DFT results

[DFT-PBEsol] orthorhombic Hf3P2(010) (space group #62), slab thickness = 7.1 Å: density of states within about 0.2 eV of the Fermi level = 0.693 states/eV per atom
[DFT-PBE] monoclinic Ag (space group #12): density of states within about 0.2 eV of the Fermi level = 0.273 states/eV per atom, mean Fermi velocity = 13.92 10⁵ m/s
[PBEsol+D3(BJ)] tetragonal PbAu2Ca2(100) (space group #127), slab thickness = 7.9 Å (remark: doubtful): density of states within about 0.2 eV of the Fermi level = 0.587 states/eV per atom
[DFT-r2SCAN] L10 NiPd(110), slab thickness = 3.8 Å: density of states within about 0.2 eV of the Fermi level = 1.433 states/eV per atom, spin polarisation near the Fermi level = -78.97 %, largest spin moment on one atom = 1.051 μB